Calculated properties

r²SCAN gives zirconium(III) nitride (ZrN) (space group Fm-3m) (under (110)[1-10] shear, all other stress components relaxed) a Zr-N bond length (most elongated bond of this type) under a shear strain of 0% of 2.293 Å, a Zr-N bond length (most elongated bond of this type) under a shear strain of 1.4% of 2.310 Å, a Zr-N bond length (most elongated bond of this type) under a shear strain of 3.5% of 2.336 Å, a Zr-N bond length (most elongated bond of this type) under a shear strain of 7% of 2.384 Å and a Zr-N bond length (most elongated bond of this type) under a shear strain of 10.5% of 2.438 Å.